First-principles data

* CaSO4 (F-43m): DFT-PBE theoretical Eg 5.00 eV
* In2Ga3AlP6 (C2, no. 5): PBE+D3 CBM effective mass 0.10 m_0
* CaCN2 (R-3m, no. 166): DFT (LDA) theoretical largest energy gap near the Fermi level 3.215 eV, theoretical HOMO-LUMO energy gap ΔEHL 3.215 eV
* Ti8C5 (R-3m, no. 166), F atom occupying a C lattice site (FC) (site 3 of 3), site fraction 1/10: DFT-PBEsol substitution energy -2.25 eV
* BeGeAs2 (R3m), (11-20) surface, 9.7 Å film: optB88-vdW (remark: doubtful: it includes the strain energy of another functional's geometry) surface energy per unit area 0.88 J m-2
* rock salt ScAs, neutral As monovacancy (VAs), 32-atom supercell: DFT-PBE N(E) within ~0.4 eV of EF 0.263 states/eV per atom
* SnSi5C6 (Cm, no. 8), Al atom occupying a Sn lattice site (AlSn), site fraction 1/4: PBE+D3(BJ) (remark: doubtful: it includes the strain energy of another functional's geometry) substitution energy -0.81 eV
* Ta2HfAlC2 (P-6m2, no. 187), Ga atom occupying an Al lattice site (GaAl) (next to 6 Al and 6 Ta), site fraction 1/6: DFT-PBE a-axis length 3.194 angstrom, c 19.08 angstrom, mean dopant-site bond length (CN = 12) 3.028 angstrom, lattice volume change on a per-atom basis -0.068 %